First-principles data

Task: estimate the r²SCAN result for Mg2Ni3Ir (P63/mmc).
Answer: total magnetic moment per atom 0.23 μB/atom

Task: estimate the r²SCAN result for Cr5Rh6Pd (Immm).
Answer: total magnetic moment per atom 0.00 μB/atom

Q: What does r2SCAN+U+rVV10 give for Cl8 Mn2 Pb1 Tl1 (P3̄)?
A: The total magnetic moment per atom is 0.75 μB/atom.

Q: What does r2SCAN+rVV10 give for Cs3Ta2OCl10 (I4/mmm)?
A: The total magnetic moment per atom is 0.06 μB/atom.

Q: What does r²SCAN give for Cr1 La4 O1 Se6 (Pmn2₁)?
A: The total magnetic moment per atom is 0.00 μB/atom.

Q: What does r²SCAN give for H6 Ru1 U1 (R3̄m)?
A: The total magnetic moment per atom is 0.25 μB/atom.

Q: What does r²SCAN give for Fe9 Hf1 La2 (R3̄m)?
A: The total magnetic moment per atom is 1.68 μB/atom.

Task: estimate the r²SCAN result for Ge2 Nb1 Sc2 Ta1 (P4̄m2).
Answer: total magnetic moment per atom 0.20 μB/atom

Task: estimate the r²SCAN result for Ag1 As1 O6 V1 (C2/c).
Answer: total magnetic moment per atom 0.00 μB/atom

Task: estimate the r²SCAN result for KPu2F8 (C2/m).
Answer: total magnetic moment per atom 0.82 μB/atom

Task: estimate the r²SCAN result for InOsO4 (P21/c).
Answer: total magnetic moment per atom 0.00 μB/atom

Task: estimate the r²SCAN result for Ca2 Ir3 Mn1 Si4 (P4̄m2).
Answer: total magnetic moment per atom 0.00 μB/atom